Computed values

Formula & Case & Theory & Remark & Result \\
\hline
hydroxylated α-Al2O3(0001), with 15.3 bridging OH per nm², then modified (OH replaced by Cl: 0.7 per nm²) & recoil ejection of Cl from the surface, momentum imparted along the outward normal to the topmost atom, Cl, held to the surface by 1 Cl-Al bond, 1.37 nm² surface cell at 0 K & r2SCAN molecular dynamics & not checked against measurements; it probably comes clear as an ion, and the cost of making it neutral is counted & threshold recoil energy 6.25 eV; ratio of the threshold recoil energy to the frozen-atom removal energy 1.18 \\
reconstructed amorphous InGaZnO$_{4}$ with OH & recoil ejection of In from the surface, PKA: In with 6 In–O bonds to the surface, depth from topmost atom: 2.19 Å, direction: outward normal, cell: 1.16 nm², temperature: 0 K & r2SCAN molecular dynamics & not checked against measurements; may be off, as the trajectory didn't conserve energy well; it passes close to another atom; a learned potential made the glass & threshold recoil energy (at which the In leaves as In(OH)3) 9.97 eV \\
fluorinated anatase TiO2(001), with 4.7 terminal F per nm² & recoil ejection of O from the surface, kick along the outward normal to the O atom, which has 3 O-Ti bonds to the surface and lies 1.90 Å below the highest atom, 1.28 nm² cell at 0 K & r2SCAN molecular dynamics & not checked against measurements & threshold recoil energy 13.2 eV; ratio of the threshold recoil energy to the frozen-atom removal energy 1.54 \\
α-cristobalite SiO2(101) with 4.9 F per nm², then modified (O replaced by 2 F: 3.7 per nm²) & recoil ejection of SiF3 from the surface, entire SiF$_{3}$ fragment knocked perpendicularly away from the surface, initially held by 1 Si–O bond with its Si atom 1.02 Å lower than the highest atom, lateral cell area 1.63 nm², 0 K & r2SCAN molecular dynamics & not checked against measurements; the threshold for a recoil of one of its atoms alone could be quite different & threshold recoil energy (at which the Si leaves as SiF3O) 10.6 eV \\
Br-substituted a-HfO$_{2}$ that started with 6.7 OH per nm², with 6.7 Br per nm² replacing OH & recoil ejection of HfBr3 from the surface, outward kick normal to the surface on all of HfBr$_{3}$ including shared ligands, 2 Hf-O and 1 Br-Hf bonds to the surface, Hf 2.07 Å below the highest atom, A = 1.19 nm², T = 0 K & r2SCAN molecular dynamics & not checked against measurements; it probably comes clear as an ion, and the cost of making it neutral is counted; may be off, as the trajectory didn't conserve energy well; a learned potential made the glass; the threshold for a recoil of one of its atoms alone could be quite different & threshold recoil energy (at which the Hf leaves as HfBr3O) 10.4 eV \\